Calculated properties

formula  theory  result
gas-phase ligand exchange Hf(N(CH3)2)3Cp + AlCl3 → Hf(N(CH3)2)2CpCl + Al(N(CH3)2)Cl2  ωB97X-D3(BJ)  Hf-Cl distance (new bond in the first product) 2.41 Å; Hf-Cl Mayer bond order (new bond in the first product) 1.01; Hirshfeld charge on the Hf in the first product 0.58 e; Al-N distance (new bond in the second product) 1.75 Å; Al-N Mayer bond order (new bond in the second product) 1.25; Hirshfeld charge on the Al in the second product 0.55 e
homogeneous gas-phase protolytic reaction between HfH3Cl and H2 producing HfH4 and HCl  ωB97X-D3(BJ)  Hf-Cl distance (reacting bond in the first reactant) 2.32 Å; Hf-Cl Mayer bond order (reacting bond in the first reactant) 1.15; Hirshfeld charge on the Hf in the first reactant 0.72 e; H-H distance (reacting bond in the second reactant) 0.76 Å; H-H Mayer bond order (reacting bond in the second reactant) 1.00